{"compound": "SiSbS3", "space_group": "R-3", "method": "HSEsol", "remark": "doubtful", "refractive index at 589 nm": 3.991}
{"compound": "LiRhSe2", "space_group": "P-3m1", "method": "DFT-PBEsol", "remark": "doubtful: the k-mesh, or the interpolation on it, may be too coarse", "refractive index at 589 nm": 3.626, "extinction coefficient at 193 nm": 1.764}